Formula, Case, Theory, Remark, Result
defect complex of N_O and H near the interface of amorphous HfO2 on amorphous InGaZn4O7, 0.5 Å into the amorphous InGaZn4O7 from interface 1, DFT-r2SCAN, one site in one model; the glass itself may hold the carrier; the passivant doesn't stay bonded at the defect; a nearby site is lower; a lower state of another sort isn't counted; includes a wider rearrangement of the stack; its depth differs with its charge; the same calculation in HSE06 missed its lab check, (+6/+4) charge transition level above the VBM of amorphous InGaZn4O7 0.37 eV
O interstitial near the amorphous Al2O3/amorphous InGaZn4O7 interface, "6.4 Å into the amorphous InGaZn4O7 from interface 2, bonded to 3 In at charge 0, bonded to 3 In at charge -2", TASK, one site in one model; a metastable level in HSE06; the glass itself may hold the carrier; includes a wider rearrangement of the stack; not converged with the cell's size; its depth differs with its charge; the same calculation in HSE06 missed its lab check, (-1/-2) charge transition level above the VBM of amorphous InGaZn4O7 0.51 eV